Simulation summary

a calculation of the electrons' pair interaction (RPA screening on LDA's bands) run on intermetallic Zr₂Co (#140) finished: Fermi-surface-averaged screened Coulomb interaction μ = 0.35
a calculation of the electrons' pair interaction (RPA screening on LDA's bands) run on Hf₂Zr₅NbN₈ (hafnium zirconium niobium nitride) (#71) finished: Fermi-surface-averaged screened Coulomb interaction μ = 0.22
a calculation of the electrons' pair interaction (RPA screening on LDA's bands) run on TiMo₂C₂ (titanium molybdenum carbide) (#166) finished: Fermi-surface-averaged screened Coulomb interaction μ = 0.29